DFT results

When monoclinic CaC2-III is calculated with HSE06, the calculated widest band gap in the vicinity of the Fermi level is 3.609 eV and the calculated energy gap between occupied and unoccupied states is 3.609 eV.

We ran r2SCAN on CoRh2Se2S2 (space group Imma, No. 74) and found that its average distance d_avg from Se to the 4 nearest atoms is 2.417 Å.

When the (110) surface of CaYAuSn (space group F-43m) (7.8 Å film) is calculated with r2SCAN, the γ_surf is 0.75 J m-2.

We ran PBEsol on the CaAg2Ga2(100) surface (space group P4/nmm, No. 129) (thickness t = 8.6 Å) and found that its γ_surf is 0.96 J m-2.

When the Pb_Cu defect in LaCuO3 (space group R-3c, No. 167) (1/8 substitution) is calculated with BEEF-vdW (remark: doubtful: it includes the strain energy of another functional's geometry), the substitution energy E_sub is -0.14 eV.

We ran LDA on the Mo_Y defect in M-type YTaO4 (1/8 substitution) and found that its calculated energy gap between occupied and unoccupied states is 1.039 eV.

We ran LDA on Si substituting for B in LaBS3 (space group C2/m) (1 in 8) (remark: doubtful: it includes the strain energy of another functional's geometry) and found that its substitution energy E_sub is 0.77 eV.

We ran Stillinger-Weber (force field) on ordered Hg0.2Zn0.8Te (space group I-4m2, No. 119) and found that its VRH shear modulus G is 18.44 GPa, its isotropic Young's modulus in the Voigt–Reuss–Hill (VRH) scheme is 49.19 GPa, its single-crystal elastic constant C11 is 77.34 GPa, its single-crystal elastic constant C12 is 32.17 GPa, its single-crystal elastic constant C13 is 38.78 GPa and its single-crystal elastic constant C33 is 68.76 GPa.

When the Al2B3P4As(11-20) surface (space group R3m, No. 160) (thickness t = 6.9 Å) is calculated with HISS, the conduction band minimum below the vacuum level is 4.33 eV.

We ran r2SCAN on MgAlGaSe2Te2 (space group C2, No. 5) and found that its enthalpy of formation is -0.84 eV per atom.

We ran PBEsol on SnGe4C (space group I-4m2, No. 119) (remark: without LO-TO splitting) and found that its highest Γ-point phonon frequency is 462 cm⁻¹.

We ran LDA on ordered Ba0.5Sr0.5RuO3 (space group P6_3/mmc, No. 194) (remark: doubtful: it includes the strain energy of another functional's geometry) and found that its enthalpy of formation is -2.20 eV per atom.

We ran BEEF-vdW on ordered BaPbTa1.5Nb0.5O6 (space group I4mm, No. 107) and found that its electronic density of states near the Fermi level (within about 0.4 eV) is 0.339 states/eV per atom.

When cubic antiperovskite Na3SeH is calculated with PBEsol+D3(BJ), the cell volume per atom is 17.0 Å^3/atom.

When the MgLaNO(100) surface (space group Pca2_1, No. 29) (thickness t = 8.5 Å) is calculated with HSE06, the IP is 4.03 eV.

When Rb2AsOF5 (space group I4mm, No. 107) is calculated with N12, the average ε_∞ is 1.970, the n_∞ (orientational average) is 1.404 and the extraordinary minus ordinary refractive index is 0.016.

We ran r2SCAN on GdPt2Ge2 (space group P4/nmm) and found that its electronic density of states near the Fermi level (within about 0.2 eV) is 0.469 states/eV per atom, its spin polarization P close to the Fermi level is 1.84 % and its max. atomic spin moment m_s is 7.157 μ_B.

We ran PBEsol on Fe3Ni2Cu (space group C2, No. 5) and found that its ρ_calc is 8.809 g/cm³, its ⟨d_NN⟩ is 2.448 Å, its unit cell dimension a is 4.327 Å, its b-axis length is 7.466 Å, its lattice parameter c is 4.370 Å and its β angle of the conventional unit cell is 111.5 deg.

When Mo3Pt2Cu3 (space group P-4m2, No. 115) is calculated with BLYP, the electronic density of states near the Fermi level (within about 0.4 eV) is 0.666 states/eV per atom.

When the (100) surface of YCuOSe (space group P4/nmm) (9.6 Å film) is calculated with r²SCAN+D3(BJ)-ATM, the γ_surf is 1.16 J m-2.

When a neutral O vacancy (site 2 of 3) in SrIrZnO5 (space group C2/c) (32-atom cell, from the pure elements) is calculated with MACE-MPA-0 (machine-learned potential), the energy of formation is 2.37 eV.

When the Y_Mg defect in chalcopyrite MgSiP2 (space group I-42d, No. 122) (1/10 substitution) is calculated with mBJ (remark: doubtful), the total spin moment m_s of the cell is 0.333 μ_B and the max. atomic spin moment m_s is 0.104 μ_B.

When the Hf_Bi defect in paraguanajuatite (Bi2Se3) (1/14 substitution) is calculated with SevenNet-l3i5 (machine-learned potential) (remark: doubtful: it includes the strain energy of another functional's geometry), the substitution energy E_sub is -2.19 eV.

When the Sc_Au defect in L12 Au3Cu (1/24 substitution) is calculated with r2SCAN, the substitution energy E_sub is -1.96 eV.